DFT results

* LuNiCdIn4 intermetallic (space group P4/mmm): r2SCAN 300 K resistivity of 8-nm-wide square nanowires calculated with the r²SCAN functional 26.0 micro-ohm cm
* Cs2KAsO4 (space group Imm2): r2SCAN formation enthalpy -1.83 eV per atom